First-principles data

[DFT-r2SCAN] A15 IrMo3: shear modulus = 120 GPa, Young's modulus = 317 GPa
[DFT-r2SCAN] defect chalcopyrite CdAl2Se4 in I-4: shear modulus = 21 GPa, Young's modulus = 53 GPa
[DFT-r2SCAN] In2TeS2 in I41md: shear modulus = 12 GPa, Young's modulus = 31 GPa
[DFT-r2SCAN] σ-IrTa2: shear modulus = 131 GPa, Young's modulus = 340 GPa
[DFT-r2SCAN] BaNa4Ge2Si10B2O30 in P-1: shear modulus = 58 GPa, Young's modulus = 144 GPa
[r2SCAN+U] BaLu7W8O32 in P1: shear modulus = 66 GPa, Young's modulus = 174 GPa
[DFT-r2SCAN] In3Fe3Si2 in P-1: shear modulus = 42 GPa, Young's modulus = 106 GPa
[DFT-r2SCAN] IrMoTi3 in Cmcm: shear modulus = 87 GPa, Young's modulus = 225 GPa
[DFT-r2SCAN] W13Ta3 in Amm2: shear modulus = 139 GPa, Young's modulus = 362 GPa
[DFT-r2SCAN] Ni7Mo9P6 in P-1: shear modulus = 86 GPa, Young's modulus = 234 GPa
[r2SCAN+rVV10] Nb2H in C222: shear modulus = 39 GPa, Young's modulus = 110 GPa
[DFT-r2SCAN] WMn3Se6 in R3: shear modulus = 26 GPa, Young's modulus = 67 GPa
[r2SCAN+rVV10] SnBaNa in Imm2: shear modulus = 15 GPa, Young's modulus = 37 GPa
[DFT-r2SCAN] Al12Pt7Y2 in P-6: shear modulus = 56 GPa, Young's modulus = 147 GPa
[DFT-r2SCAN] Zr2HfC2 in C2/c: shear modulus = 116 GPa, Young's modulus = 284 GPa
[DFT-r2SCAN] Zr8ZnY7N16 in P-1: shear modulus = 146 GPa, Young's modulus = 357 GPa